DFT results

## AlGaTe3 in Cc, #9, (010) face, 12.6 Å thin film
DFT-LDA results
remark: doubtful: it includes the strain energy of another functional's geometry
surface energy: 0.47 J/m^2

## GaPtV in Cmcm, #63, tungsten on the vanadium site, sublattice concentration 1/8
PBEsol+DMFT results
largest long-lived d-shell local moment in the paramagnetic state: 1.920 μ_B
largest unscreened (instantaneous) d-shell local moment: 2.558 μ_B

## Zr2Co12P7 in P-6, Te substituting for P (site 1 of 3), 1 in 14
BEEF-vdW results
remark: doubtful: the average over energy may be far from the value at the Fermi level itself, and can even change the other way
spin polarization near the Fermi level: -4.24 %

## Mg2ScSn3, thin (100)-oriented layer, ~9 Å slab cut parallel to {110} of the tetragonal parent structure, with In occupying the outermost Mg sites
GGA-PBEsol results
work function φ: 4.03 eV